Simulation summary

1. Ca2NiLi3Ga4 in P-4m2: rVV10 (remark: doubtful: it includes the strain energy of another functional's geometry) formation enthalpy -0.29 eV per atom
2. W2RhNi8 in C2/m: MACE-MPA-0 (machine-learned potential) formation enthalpy -0.09 eV per atom